r2SCAN+rVV10 run on 5.8 HF/nm² adsorbed on fluorinated α-Al₂O₃(0001) with an initial bridging-F coverage of 15.3 nm⁻², surface unit cell of 1.37 nm² (remark: a rebuilt layer, which a real surface needn't reach; from a provisional projection) finished: mean ICOHP of the intact back bonds to F before the modification (lifted surface Al bonded to 3 F of the added atoms) = -5.14 eV, mean ICOHP of the intact back bonds to F after the modification (lifted surface Al bonded to 3 F of the added atoms) = -5.14 eV